DFT results

Compound  Symmetry  Method  Result
RbYGeS₄  P2₁/m  r²SCAN+rVV10  electron mass (along b) 0.44 m_e; electron mass (along a) 0.88 m_e; electron mass (normal to the ab plane) 37 m_e
C₁₀H₈AgN₃O₂  P2/c  r²SCAN+rVV10  elastic constant (C11) 23.7 GPa; elastic constant (C12) 13.3 GPa; elastic constant (C13) 21.8 GPa; elastic constant (C22) 17.0 GPa; elastic constant (C23) 21.5 GPa; elastic constant (C33) 133 GPa
PbPaVO₅  C2/c  DFT-r2SCAN  formation energy -2.73 eV per atom
MgZr₄C₃  R3̄m  DFT-r2SCAN  plasma frequency 2.64 eV; rms Fermi velocity 3.92 ×10⁵ m/s; resistivity times mean free path 29.7 ×10⁻¹⁶ Ω m²; lowest plasma frequency 2.16 eV; highest plasma frequency 2.85 eV; resistivity times mean free path along best axis 25.8 ×10⁻¹⁶ Ω m²